Calculated properties

Q: What does HSE06 on r2SCAN geometries give for an O atom (bonded to 3 In and 1 Ga; 3.27 Å from the defect) at an O vacancy holding one H (charge +1; as H on metal; the missing O was bonded to 1 In, 1 Ga and 2 Zn; nearest metals Ga at 1.9 Å, Zn at 2.3 Å, Zn at 2.4 Å, In at 2.5 Å and Zn at 3.2 Å) in amorphous InGaZnO$_{4}$ (remark: such values missed their lab check; a learned potential made the glass)?
A: The ¹⁷O C_Q is -2.74 MHz.